r2SCAN shifted to the HSE06 gap gives stillwellite-type BO₅PrSi in P3₁ (remark: 4f levels left out) a threshold energy for direct absorption of 1 per micrometer of 7.46 eV, a calculated absorption threshold measured from the band-gap energy of 0.27 eV, a threshold energy for direct absorption of 10 per micrometer of 7.85 eV, a direct-transition absorption coefficient α(589 nm) of 0.00 per μm and an ideal solar cell efficiency for a 0.5 μm thick absorber with direct absorption only of 0.0 %. r2SCAN gives La5Co2In in Immm an optical dielectric constant (real part, 633 nm) of -2.9 and an ε2 at 633 nm of 21.